[HSE06] iridium (C2/m, No. 12), neutral lattice vacancy (site 1 of 2), 27-atom simulation cell: electronic density of states near the Fermi level (within about 0.4 eV) = 0.809 states/eV per atom
[PBEsol] Li3BaNb4O12 (Im-3), Au substituting for Li, 1 in 6: electronic density of states near the Fermi level (within about 0.4 eV) = 0.144 states/eV per atom
[SCAN+rVV10] In2TeSe (R-3m, No. 166): electronic density of states near the Fermi level (within about 0.4 eV) = 0.466 states/eV per atom
[r2SCAN+SOC] SrAuP (P-6m2), Ag substituting for Sr (site 1 of 2), 1 in 12: electronic density of states near the Fermi level (within about 0.4 eV) = 0.131 states/eV per atom